non-crystalline InGaZnO₄, O atom (bonded to 1 In and 3 Zn; 2.65 Å from the defect) at an O vacancy holding one H (charge +1; as H on metal; the missing O was bonded to 1 In and 3 Zn; nearest metals Zn at 1.9 Å, Zn at 2.0 Å, In at 2.0 Å, Zn at 2.8 Å and Zn at 3.3 Å) by LAK on r²SCAN geometries (remark: such values missed their lab check; a learned potential made the glass; includes a lasting rearrangement of the glass; the sign means little, as η is near 1) => ¹⁷O NMR quadrupolar coupling parameter C_Q -1.39 MHz